{"formula": "Bi2Te3", "case": "sheet, +1% biaxial strain in its plane", "xc": "DFT-PBE", "electron affinity [eV]": 4.64}
{"formula": "SnGeSSe", "case": "freestanding sheet, +2% uniaxial strain along a shortest lattice vector, other dimensions held", "xc": "WC", "electron affinity [eV]": 3.78}
{"formula": "Bi5SbS9", "case": "freestanding sheet, +1% biaxial strain in its plane", "xc": "LAK", "electron affinity [eV]": 5.13}
{"formula": "tungsten selenide (WSe2)", "case": "freestanding sheet", "xc": "HSE06@PBE", "electron affinity [eV]": 3.19}
{"formula": "In3GaTe4", "case": "sheet, +4.5% biaxial strain in its plane", "xc": "HSE06@PBE", "remark": "doubtful", "electron affinity [eV]": 4.45}
{"formula": "indium sulfide (InS)", "case": "freestanding sheet", "xc": "DFT-r2SCAN", "electron affinity [eV]": 4.37}
{"formula": "GaSbSe3", "case": "sheet", "xc": "HSEsol", "remark": "doubtful", "electron affinity [eV]": 4.98}
{"formula": "tin sulfide (SnS2)", "case": "freestanding sheet", "xc": "DFT-PBE", "electron affinity [eV]": 5.24}
{"formula": "Sn2SSe", "case": "freestanding sheet", "xc": "DFT-PBE", "remark": "doubtful: the k-points may have missed a band edge, or a crossing of bands", "electron affinity [eV]": 3.43}
{"formula": "Bi4Se3Te3", "case": "freestanding sheet", "xc": "WC", "remark": "doubtful", "electron affinity [eV]": 4.71}
{"formula": "indium gallium selenide (InGaSe2)", "case": "freestanding sheet, +2% uniaxial strain along a shortest lattice vector, other dimensions held", "xc": "DFT-PBEsol", "remark": "doubtful", "electron affinity [eV]": 4.56}
{"formula": "Si3H", "case": "freestanding sheet, -2% biaxial strain in its plane", "xc": "DFT (LDA)", "electron affinity [eV]": 3.77}